Computed values

Within r²SCAN+rVV10, a gain peak (mostly the antisymmetric C-H stretch of CH3 bonded to Al) in the infrared difference spectrum (after less before, reacting groups only, field normal to the surface, 20 cm-1 line width) of the step O-SiMe3* + AlMe3 → O-AlMe2* + SiMe4 (earlier: SiMe3(NMe2) binds at O-H and loses NMe2 as HNMe2) on α-cristobalite SiO2(101) with 4.9 single silanols per nm² (1.6 nm² cell) (remark: such values missed their lab check in r2SCAN+rVV10; the product may have lower forms) is found to have a harmonic normal-mode frequency of 3055 cm^-1. The band of the Si-N stretch of NH2 bonded to Hf and Si (mixed with the rock of NH2 bonded to Hf and Si; one mode per cell) at the reacting site after the step N-H* + HfCl4 → N-HfCl3* + HCl on β-Si3N4(10-10) with 4.5 NH2/nm² and 4.5 NH/nm² (1.3 nm² supercell) was studied in rev-vdW-DF2 (remark: such values missed their lab check in r2SCAN+rVV10; the product may have lower forms), where its harmonic normal-mode frequency equals 699 cm^-1. Within DFT-PBEsol, the band of the torsion of CH3 bonded to N (mixed with the skeletal bend at N bonded to two C and Hf; the 2nd highest in wavenumber of 3 such; one mode per cell) at the reacting site after the step SiMe2(NMe2)2 → SiMe2(NMe2)* + NMe2* on bare (-111) surface of monoclinic HfO2 (1.3 nm² supercell) (remark: such values missed their lab check in r2SCAN+rVV10; the product may have lower forms) is found to have a harmonic normal-mode frequency of 319 cm^-1.